Simulation summary

formula  symmetry  system  functional  remark  result  measured
MoPtCo  Cmmm  -  HSE06 hybrid DFT  -  energy of formation 0.21 eV/atom  -
GeOTe  P2_1/m  -  r2SCAN+rVV10  -  density of states within about 0.2 eV of the Fermi level 0.299 states/eV per atom  -
Na2ScRuO6  Fm-3m  -  MS0  -  volume 12.1 Å³/atom  -
Ti4Se7Te  P3m1  -  rVV10  -  density of states within about 0.4 eV of the Fermi level 0.452 states/eV per atom  -
NaLi2AcP2  P-3m1  -1.6% [0001] uniaxial strain  DFT (PBEsol)  -  median energy of the optical transitions 3.529 eV; energy relative to the unstrained cell 1.490 meV/atom; uniaxial stress, positive in tension -1.460 GPa  -
CdMn2SSe2  Imm2  -  r2SCAN meta-GGA  not the ground state  density 4.461 g/cm³; mean distance to the nearest neighbour 2.490 Å; lattice constant a 4.173 Å; lattice constant b 12.47 Å; lattice constant c 5.898 Å; mean distance from the Mn site to its 4 nearest neighbours 2.523 Å  -
CdHg3Te4  Amm2  -  PET-OMat-S (machine-learned potential)  -  volume 36.9 Å³/atom  -
Li2Cd2PSb  R3m  -  DFT (PBEsol)  without LO-TO splitting  top optical phonon 311 cm-1  -
Hf3Ti3Ir2  R32  -  MACE-MPA-0 (machine-learned potential)  doubtful: it relaxed to a cell whose proportions differ from the given one's by over 8%  energy of formation -0.46 eV/atom  -
Cd2Hg4S3Se3  Cm  -2.4% (100) biaxial strain  Stillinger-Weber (force field)  -  volume 25.9 Å³/atom  -
C7H9NO2Se  P1  +1.2% [001] uniaxial strain  HSE06+D3  -  volume 10.0 Å³/atom  -
Y2Cu2S  P-6m2  -  r2SCAN meta-GGA  -  density 5.470 g/cm³; mean distance to the nearest neighbour 2.679 Å; lattice constant a 3.975 Å; lattice constant c 7.475 Å; mean distance from the S site to its 6 nearest neighbours 2.935 Å  -
LiCu2AgZrSe4  P-42m  applied [001]–[100] shear of +1.5%  TASK  -  computed smallest direct gap 2.578 eV  -
Li2PbI4  Imma  -  PET-OMat-S (machine-learned potential)  -  lowest optical phonon at the zone centre (negative if imaginary) -127.1 cm⁻¹  -
Al5AsSb4  I-4  -  DFT (PBEsol)  -  hole mass (harmonic mean over directions) 0.186 m_e; shear modulus (Hill average) 30.50 GPa; Young's modulus (Hill average) 77.65 GPa; elastic constant C11 91.56 GPa; elastic constant C12 36.36 GPa  -
K2NiF4-type La2NiO4  -  applied [100]–[001] shear of +5.4%  BEEF-vdW  not the ground state  computed band gap 0.00 eV  unstrained La2NiO4 (K2NiF4 type, I4/mmm): band gap 4.0 eV
BaSr4O5  C2/m  -  PET-MAD-S 1.6 (machine-learned potential)  -  volume 18.0 Å³/atom  -
Zr2Nb2Ge3  C2/m  -  PET-OMAD-S (machine-learned potential)  -  energy of formation -0.50 eV/atom  -
Ru4CuGa5  P4/mmm  -  r2SCAN+SOC  -  volume 13.4 Å³/atom  -
La2AgSb2O  C2/m  -  r2SCAN meta-GGA  doubtful: it includes the strain energy of another functional's geometry  energy of formation -1.74 eV/atom  -
MgMnIr2  R-3m  -  HSE12s  -  net moment 0.00 μB/atom  -
Th4N2Sb2SO  C222  -  MACE-MPA-0 (machine-learned potential)  -  energy of formation -1.75 eV/atom  -
Pb4CdS3Se2  R3m  +0.75% (11-20) biaxial strain  SCAN+rVV10  -  computed smallest direct gap 0.774 eV  -
FeN3O3Br  P6_3mc  under an applied pressure of 1 GPa  r2SCAN+D3(BJ)  -  computed band gap 1.51 eV  -
KLi2LaBi2  P-3m1  -  DFT (PBEsol)  -  bulk modulus 23 GPa  -
NbMnNiAl  F-43m  -  r2SCAN meta-GGA  -  density 7.359 g/cm³; mean distance to the nearest neighbour 2.577 Å; lattice constant a 5.951 Å; mean distance from the Ni site to its 8 nearest neighbours 2.577 Å  -
Mg2Co2Ga3  C2/m  +2% (001) biaxial strain  PET-OMat-S (machine-learned potential)  -  energy relative to the unstrained cell 3.704 meV/atom; mean in-plane stress, positive in tension 1.741 GPa  -
Sn6TeSe  Pmm2  +1.6% biaxial strain in the (010) plane, other dimensions held  TM  doubtful  density of states within about 0.4 eV of the Fermi level 0.401 states/eV per atom  -
Ti2Ni2SiGe  P2_1/m  under an applied pressure of 4 GPa  HSE06 hybrid DFT  doubtful: the average over energy may be far from the value at the Fermi level itself, and can even change the other way  density of states within about 0.4 eV of the Fermi level 0.216 states/eV per atom  -
NiBiF5  C2/c  collinear uudd ordering  HSE06 hybrid DFT  -  net moment 0.00 μB/atom  -
PbSi8C  R3m  -  r2SCAN meta-GGA  doubtful  density of states within about 0.2 eV of the Fermi level 0.179 states/eV per atom  -
Ga3Al2PSb4  R3m  -  DFT (PBEsol)  -  volume 27.2 Å³/atom  -